Computed values

InP, fluorine hopping between interstitial positions, singly negative by RPA+ on HSE06's orbitals (remark: not checked against measurements) → migration energy for three-dimensional diffusion 1.07 eV